Calculated properties

crystal; symmetry; theory; density ρ [g/cc]; decomposition energy ΔE_d (compound minus competing phases) [meV atom⁻¹]; energy of cohesion [eV/atom]
SnWO4; Cc; r²SCAN; 7.36; 5; 5.78